Cu2Pd4AuSn [Amm2] was studied in BLYP (remark: doubtful: it includes the strain energy of another functional's geometry), where its ΔH<sub>mix</sub> relative to Cu<sub>6</sub>AuSn (P-6m2) and Pd<sub>6</sub>AuSn (P-6m2) equals -90.45 meV per atom.